{"compound": "adsorbate-free Pt (111) facet", "system": "Si atom (in C3H9Si; bonded to 3 C, and to Pt of the surface) of the adsorbed product of the step SiMe3(NMe2) → SiMe3* + NMe2*, areal coverage of 0.94 per square nanometer", "method": "PBEsol ΔSCF on r²SCAN+rVV10 geometries", "remark": "not checked against measurements; the program warned about the relaxation's electronic state; the product may have lower forms", "core-level Si 2p3/2 binding-energy shift (relative to Si bonded to N and 3 C in gaseous SiMe3(NMe2), after adding the adsorbate-free surface's work function) [eV]": -0.79}
{"compound": "(0001)-oriented β-Si₃N₄ with surface concentrations of 6.0 × 10¹⁴ NH₂/cm² and 6.0 × 10¹⁴ NH/cm²", "system": "Si atom (in Cl5Si2; bonded to 2 Cl and Si, and to N of the surface) of the adsorbed product of the step N-H* + Si2Cl6 → N-Si(SiCl3)Cl2* + HCl (SiCl3 = trichlorosilyl), areal coverage of 0.67 per square nanometer", "method": "PBEsol ΔSCF on r²SCAN+rVV10 geometries", "remark": "not checked against measurements; the product may have lower forms", "core-level Si 2p3/2 binding-energy shift (relative to Si bonded to 3 Cl and Si in gaseous Si2Cl6) [eV]": -2.59}
{"compound": "bare (0001) surface of α-Al₂O₃", "system": "Si atom (in SiH3; bonded to 3 H, and to O of the surface) of reacted SiH3Cl (split into SiH3 (on O) and Cl (on Al)), areal coverage of 0.73 per square nanometer", "method": "PBEsol ΔSCF on r²SCAN+rVV10 geometries", "remark": "not checked against measurements; other products may be lower", "core-level Si 2p3/2 binding-energy shift (relative to Si bonded to 3 H and Cl in gaseous SiH3Cl) [eV]": -1.63}
{"compound": "bare RuAl(110)", "system": "Si atom (in F3Si; bonded to 3 F, and to Ru of the surface) of reacted SiF4 (split into F3Si (on Ru) and F (on Al and Ru)), coverage 1.00 per nm²", "method": "RPBE ΔSCF on r²SCAN+rVV10 geometries", "remark": "not checked against measurements; other products may be lower", "core-level Si 2p3/2 binding-energy shift (relative to Si bonded to 4 F in gaseous SiF4, after adding the adsorbate-free surface's work function) [eV]": -5.66}
{"compound": "bare, unpassivated (100) MgO", "system": "Si atom (in C3H9Si; bonded to 3 C, and to O of the surface) of reacted SiMe3Cl (split into C3H9Si (on O) and Cl (on Mg)), areal coverage of 0.71 per square nanometer", "method": "r²SCAN ΔSCF on r²SCAN+rVV10 geometries", "remark": "not checked against measurements; other products may be lower", "core-level Si 2p3/2 binding-energy shift (relative to Si bonded to 3 C and Cl in gaseous SiMe3Cl) [eV]": -1.36, "initial-state part of the Si 2p3/2 shift (relative to Si bonded to 3 C and Cl in gaseous SiMe3Cl) [eV]": -0.50, "final-state (screening) part of the Si 2p3/2 shift (relative to Si bonded to 3 C and Cl in gaseous SiMe3Cl) [eV]": -0.86}
{"compound": "hydroxylated monoclinic HfO2(-111), with 2.3 terminal OH and 2.3 bridging OH per nm²", "system": "Si atom (bonded to 2 H and Si, and to O of the surface) of intact adsorbed Si2H6, coverage 0.76 per nm²", "method": "HSE06 ΔSCF on r²SCAN+rVV10 geometries", "remark": "not checked against measurements", "core-level Si 2p3/2 binding-energy shift (relative to Si bonded to 3 H and Si in gaseous Si2H6) [eV]": -0.78}
{"compound": "α-cristobalite SiO2(101) with 4.9 single silanols per nm²", "system": "Si atom (bonded to 2 Cl, and to O of the surface) of intact adsorbed SiCl2, coverage 0.61 per nm²", "method": "PBEsol ΔSCF on r²SCAN+rVV10 geometries", "remark": "not checked against measurements; at best metastable, as a reacted form is lower", "core-level Si 2p3/2 binding-energy shift (relative to Si bonded to 2 Cl in gaseous SiCl2) [eV]": -1.43}
{"compound": "bare, unpassivated (110) NiAl", "system": "Si atom (bonded to 2 F, and to 2 Ni of the surface) of intact adsorbed SiF2, areal coverage of 1.08 per square nanometer", "method": "RPBE ΔSCF on r²SCAN+rVV10 geometries", "remark": "not checked against measurements", "core-level Si 2p3/2 binding-energy shift (relative to Si bonded to 2 F in gaseous SiF2, after adding the adsorbate-free surface's work function) [eV]": -4.52}
{"compound": "adsorbate-free Ru (0001) facet", "system": "Si atom (bonded to 4 O) of intact adsorbed Si(OEt)4, areal coverage of 0.99 per square nanometer", "method": "PBEsol ΔSCF on r²SCAN+rVV10 geometries", "remark": "not checked against measurements; the hole is probably overscreened in this small cell", "core-level Si 2p3/2 binding-energy shift (relative to Si bonded to 4 O in gaseous Si(OEt)4, after adding the adsorbate-free surface's work function) [eV]": 1.01}
{"compound": "bare Mo(110)", "system": "Si atom (in C2H6Si; bonded to 2 C, and to 3 Mo of the surface) of the adsorbed product of the step SiMe3* → SiMe2* + Me* (earlier: SiMe3(NMe2) dissociates at its bond to NMe2), coverage 0.89 per nm²", "method": "PBEsol ΔSCF on r²SCAN+rVV10 geometries", "remark": "not checked against measurements; the product may have lower forms", "core-level Si 2p3/2 binding-energy shift (relative to Si bonded to N and 3 C in gaseous SiMe3(NMe2), after adding the adsorbate-free surface's work function) [eV]": -1.72}
{"compound": "TaN(100) (cubic, clean, distorted)", "system": "Si atom (in C3H9Si; bonded to 3 C, and to N of the surface) of reacted SiHMe3 (split into C3H9Si (on N) and H (on Ta)), areal coverage of 0.65 per square nanometer", "method": "RPBE ΔSCF on r²SCAN+rVV10 geometries", "remark": "not checked against measurements; the thin slab distorts; the surface is metastable, as it has a lower form; the slab is probably too thin, so it may be 0.4 eV off; other products may be lower", "core-level Si 2p3/2 binding-energy shift (relative to Si bonded to H and 3 C in gaseous SiHMe3, after adding the adsorbate-free surface's work function) [eV]": -1.43}
{"compound": "uncovered (111) face of CoSi₂ with a terminal silicon–cobalt–silicon trilayer", "system": "Si atom (bonded to 4 O, and to Co of the surface) of intact adsorbed Si(OEt)4, areal coverage of 0.91 per square nanometer", "method": "RPBE ΔSCF on r²SCAN+rVV10 geometries", "remark": "not checked against measurements", "core-level Si 2p3/2 binding-energy shift (relative to Si bonded to 4 O in gaseous Si(OEt)4, after adding the adsorbate-free surface's work function) [eV]": -0.01}
{"compound": "amorphous InGaZnO₄ with 6.9 OH groups/nm²", "system": "Si atom (in Cl5Si2; bonded to 3 Cl and Si) of reacted Si2Cl6 (split into Cl5Si2 (on O) and Cl (on Ga)), areal coverage of 0.86 per square nanometer", "method": "r²SCAN ΔSCF on r²SCAN+rVV10 geometries", "remark": "not checked against measurements; one small patch, and a learned potential made the glass; the surface is metastable, as it has a lower form; other products may be lower", "core-level Si 2p3/2 binding-energy shift (relative to Si bonded to 3 Cl and Si in gaseous Si2Cl6) [eV]": -1.35, "initial-state part of the Si 2p3/2 shift (relative to Si bonded to 3 Cl and Si in gaseous Si2Cl6) [eV]": -0.50, "final-state (screening) part of the Si 2p3/2 shift (relative to Si bonded to 3 Cl and Si in gaseous Si2Cl6) [eV]": -0.85}
{"compound": "bare Ir(111)", "system": "Si atom (in C2H6Si; bonded to 2 C, and to 2 Ir of the surface) of the adsorbed product of the step SiMe3* → SiMe2* + Me* (earlier: SiMe3(NMe2) dissociates at its bond to NMe2), coverage 0.98 per nm²", "method": "RPBE ΔSCF on r²SCAN+rVV10 geometries", "remark": "not checked against measurements; the product may have lower forms", "core-level Si 2p3/2 binding-energy shift (relative to Si bonded to N and 3 C in gaseous SiMe3(NMe2), after adding the adsorbate-free surface's work function) [eV]": -1.21}
{"compound": "Si(100)-(2×1) with one NH₂ and one H coadsorbed on each dimer in a non-alternating arrangement along the row", "system": "Si atom (in C3H9Si; bonded to 3 C, and to N of the surface) of the adsorbed product of the step N-H* + SiMe3(NMe2) → N-SiMe3* + HNMe2, areal coverage of 0.85 per square nanometer", "method": "PBEsol ΔSCF on r²SCAN+rVV10 geometries", "remark": "not checked against measurements; the product may have lower forms", "core-level Si 2p3/2 binding-energy shift (relative to Si bonded to N and 3 C in gaseous SiMe3(NMe2)) [eV]": -1.11}
{"compound": "bare, unpassivated NiSi(010) (space group No. 62, Pnma setting, b shortest)", "system": "Si atom (bonded to H and 3 C) of intact adsorbed SiHMe3, areal coverage of 0.89 per square nanometer", "method": "r²SCAN ΔSCF on r²SCAN+rVV10 geometries", "remark": "not checked against measurements; the thin slab distorts; the surface is metastable, as it has a lower form", "core-level Si 2p3/2 binding-energy shift (relative to Si bonded to H and 3 C in gaseous SiHMe3, after adding the adsorbate-free surface's work function) [eV]": -0.81, "initial-state part of the Si 2p3/2 shift (relative to Si bonded to H and 3 C in gaseous SiHMe3, after adding the adsorbate-free surface's work function) [eV]": 1.37, "final-state (screening) part of the Si 2p3/2 shift (relative to Si bonded to H and 3 C in gaseous SiHMe3, after adding the adsorbate-free surface's work function) [eV]": -2.18}